Simulation summary

Sr2MgSi2O7 (P21/c) / r2SCAN shifted to the HSE06 gap / n(589 nm) nearly ⊥ bc 1.65 / refractive index along the b axis at 589 nm 1.65 / refractive index at 6° from [001] at a wavelength of 589 nm 1.66
monoclinic C12H18IN (P21) / r2SCAN+rVV10 shifted to the HSE06 gap / long-wavelength limit of the optical refractive index n∞ 1.73 / optical dielectric constant 2.99 / refractive index at a wavelength of 589 nm 1.76 / birefringence in the long-wavelength limit 0.161 / 589 nm birefringence 0.183 / constringence 28